Mo (molybdenum) in Im-3m, Ag_Mo + O_i defect complex, 108-site supercell, pair separation 2.61 Å, 2 common host neighbors, O coordinated by 5 Mo by PBEsol on rescaled r2SCAN geometries (remark: not checked against measurements; the interaction reaches far, so further shells and periodic images may matter) → binding energy (positive if they attract) 0.589 eV